First-principles data

amorphous oxide with a metal composition of In:Ga:Zn = 3:1:2, In atom (neighbours O at 2.11, 2.12, 2.12, 2.19, 2.30 and 2.33 Å; nearest metal Zn at 3.17 Å), defect-free quenched configuration #3 / LAK ΔSCF on r2SCAN geometries (remark: not checked against measurements; a learned potential made the glass) / core-level In 3d binding-energy shift (relative to its element's mean in the defect-free film): -0.32 eV